DFT results

At the RPBE level, a lone Co adatom on stepped Cu(111) at the B step (triangular microfacet) shows an E(step foot) − E(terrace) of -0.632 eV.